PBEsol gives Mo3Ge2Si4 (I4/mmm, no. 139) a bulk modulus of 206 GPa.
BEEF-vdW predicts that Hg at the Mg position (Hg_Mg) in MgLa2Cu4Si3 (P-4m2, no. 115) (substitution level 1/4) has a density of states within about 0.4 eV of the Fermi level of 0.448 states/eV per atom.
LDA predicts that Sn5Ge11 (P1, no. 1) has a density of states within about 0.4 eV of the Fermi level of 0.115 states/eV per atom.
TM predicts that IrRh2 (I41/amd, no. 141) (remark: doubtful: it includes the strain energy of another functional's geometry) has an energy of formation of -0.01 eV per atom.
SevenNet-0 (machine-learned potential) predicts that Hf4NiSn (P4/mcc, no. 124) has a shear modulus (Hill average) of 19.87 GPa, a Young's modulus (Hill average) of 56.18 GPa, an elastic constant C11 of 133.1 GPa, an elastic constant C12 of 106.3 GPa, an elastic constant C13 of 90.80 GPa and an elastic constant C33 of 134.6 GPa.
MS1 gives a neutral Pt vacancy (site 3 of 5) in Ti3CrPt12 (P4/mmm) (32-atom cell) a density of states within about 0.4 eV of the Fermi level of 0.557 states/eV per atom, a spin polarisation near the Fermi level of 29.59 %, a net spin moment of the cell of 7.055 μB and a largest spin moment on one atom of 3.397 μB.
PBEsol+DMFT gives orthorhombic MnCoSi a calculated band gap of 0.00 eV.
PBEsol predicts that Y2NiF8 (C2/m) has a largest spin moment on one atom of 1.677 μB.
r2SCAN gives a neutral Ti vacancy (V_Ti) (site 1 of 2) in Ti2PdSi2 (C2/m, no. 12) (simulation box of 30 atoms) a density of states within about 0.4 eV of the Fermi level of 0.568 states/eV per atom.
PBEsol predicts that a neutral Ti vacancy (V_Ti) in Ti2Ir2Sn (P4/mbm, no. 127) (simulation box of 30 atoms) has a density of states within about 0.4 eV of the Fermi level of 0.583 states/eV per atom.
r²SCAN+rVV10 gives TiPdPb (F-43m, no. 216) a calculated widest gap near the Fermi level of 0.434 eV and a calculated gap between filled and empty levels of 0.434 eV.
PET-OMat-S (machine-learned potential) gives CrIrAl2 (Fm-3m) a shear modulus (Hill average) of 84.93 GPa, a Young's modulus (Hill average) of 216.3 GPa, an elastic constant C11 of 222.2 GPa, an elastic constant C12 of 127.6 GPa, an elastic constant C44 of 125.6 GPa and a Poisson's ratio (Hill average) of 0.273.